Computed values

| crystal | space group | system | method | remark | result |
|---|---|---|---|---|---|
| Mo₂N | I4₁/amd, no. 141 | Li_Mo defect | optB86b-vdW on r2SCAN geometries | not checked against measurements; the host's order may not be its lowest; the perfect host can distort, which makes this less sure; may not be converged with the cell's size | solution energy of Li relative to bulk Li and bulk Mo -0.95 eV |
| θ-Al₂O₃ | - | migration of the iron interstitial, path: the lowest for long-range travel along one line, charge +1 | GGA-PBEsol | not checked against measurements | migration energy barrier 0.23 eV; migration volume (positive if pressure raises the barrier) 0.2 Å³ |
| bare Cu2O(111) | - | etch step *Cu + *OH + HCl(g) → *Cu-Cl + H2O(g) (HCl turning OH into H2O; once the site has reacted with 1 HCl), 1.24 nm² cell | HSE06-D3(BJ)//r2SCAN+rVV10 | not checked against measurements; a barrierless path may exist; a higher saddle may lie on the way; other bonds change too; the saddle covers only a later part of the step; the saddle covers only part of the step; the surface is metastable, as it has a lower form | ΔE‡_rev (adsorbed products → TS) 0.78 eV |
| O interstitial close to the Ge(001)/GeO₂ interface | - | 1.2 Å into the Ge from interface 1, bonded to 2 Ge at charge 0, bonded to 2 Ge at charge -2 | HSE06 hybrid DFT | one site in one model; one charge is only metastable; its rebonding leaves an atom further out short of a bond; not converged with the cell's size; its depth differs with its charge; this method missed its lab check; includes rebonding | vertical (Franck–Condon) transition level from charge state -1 to 0, above E_V of Ge -0.12 eV; reorganization energy in the final charge state, q = -1 → 0 1.72 eV; configuration-coordinate difference ΔQ between the 0 and -1 charge states 20.9 amu^½ Å |
| amorphous ZnSnO3 | - | reaction Zn-O + NH3 → Zn-NH2 + H-O of one molecule with one Zn-O bond, at one 2.09 Å bond picked as typical, with the attacked Zn bonded to 4 O, and the leaving O to 2 Sn and 1 Zn at angles of 95° and 140° to the bond | r2SCAN+rVV10 | this method missed its lab check on reaction energies; a learned potential made the glass; other bonds change too; the search is unsure in glasses with a metal | G(products) − G(reactants) at 25 °C with each gas at 1 bar 1.41 eV; G(products) − G(reactants) at 400 °C with each gas at 1 bar 2.08 eV; G(products) − G(reactants) at 900 °C with each gas at 1 bar 2.95 eV |
| Si₀.₅Ge₀.₅(100)-(2×1):H (one H per dimer atom) | - | etch step (*Ge)(*Si)(*SiH)GeH + HF(g) → (*Si)(*SiH)GeHF + *GeH (HF breaking the Ge-Ge back bond), at the Ge that starts bonded to H at 1.54, Si at 2.40, Si at 2.46 and Ge at 2.44 Å, whose 2.44 Å bond breaks, 1.22 nm² cell | r2SCAN+rVV10 | not checked against measurements; one random arrangement of the alloy | energy change on adsorption of the intact reactant (negative if bound) -0.23 eV; reaction energy ΔE_r (product relative to isolated reactants) 0.46 eV |
| 3C-SiC:Pb (F-43m, [Pb] = 1.5×10²¹ cm⁻³, 3.12% of Si sites) | - | periodic array of neutral dopants, at the undoped r2SCAN lattice, no spin-orbit coupling | TASK on r2SCAN geometries | not checked against measurements | number of mobile carriers per dopant in the bands of the host 0.00 |
| N_O point defect close to the interface of amorphous SiO₂ on amorphous InGaZnO₄ | - | 6.5 Å into the amorphous InGaZnO4 from interface 1, at a site bonded to 1 Ga + 1 In + 1 Zn | HSE06 hybrid DFT | one site in one model; shallow levels aren't counted; includes a wider rearrangement of the stack; a lower state of another sort isn't counted; a more oxidized form may be more stable | stable defect charge at E_F − E_V = 0, with E_V that of a-InGaZnO₄ 5 e; stable charge q with the Fermi energy at the amorphous InGaZnO₄ conduction-band edge -1 e |